Simulation summary

Crystal, Symmetry, Case, Functional, Remark, Ionization potential (IP) [eV]
(010)-oriented orthorhombic Mg3S2Se surface, Immm, 5.3 Å thick film, r2SCAN+D4, -, 5.5
K2Li3Br5, C2/m, "(010) surface, 8.4 Å film", SCAN+rVV10, -, 6.6
(001)-oriented monoclinic Ca2LaSbO6 surface, P2_1/c, 12.3 Å thick film, r2SCAN+D4, "doubtful: the cells may differ in a second way, such as a distortion that only some of them made, so their differences needn't come from the stated change", 4.4
β-cristobalite-type GeO2, I-42d, "(110) surface, 7.2 Å film", PBE0@PBE, -, 9.9
(11-20)-oriented trigonal BaRhTeO6 surface, P312, 10.5 Å thick film, DFT-HSE06, doubtful: this k-mesh is coarse for a metal, 6.9
(110)-oriented monoclinic Ca2Hf3O8 surface, C2/m, 10.9 Å thick film, DFT-HSE06, -, 6.9
CaNi2O5, Pmmn, "(100) surface, 5.4 Å film", r2SCAN+rVV10, -, 4.5
(110)-oriented tetragonal Ca3SnSe4 surface, P4/mmm, 14.7 Å thick film, SCAN+rVV10, -, 4.0
AgInS2, Pmn21, "(100) surface, 8.2 Å film", DFT-PBEsol, -, 5.8
monoclinic HBiSe2O6, Cc, "sheet, 3 monolayers", DFT (LDA), doubtful, 5.8
(001)-oriented tetragonal Al2MoO6 surface, P4_2/mnm, 12.9 Å thick film, DFT-r2SCAN, -, 5.5
(11-20)-oriented trigonal CsAgTeCl6 surface, P312, 3.5 Å thick film, DFT (LDA), -, 6.0
(10-11)-oriented trigonal SrAg2Te2 surface, P-3m1, 14.2 Å thick film, DFT-r2SCAN, -, 4.5
monoclinic ZrPt2Se5Te, Cm, "sheet, 1-layer", r2SCAN+D3(BJ), doubtful, 5.4
InAl4Sb5, I-4m2, "(100) surface, 8.8 Å film", DFT-HSE06, -, 5.2
BaVRuO6, P312, "(11-20) surface, 5.1 Å film", DFT-HSE06, not the ground state, 6.8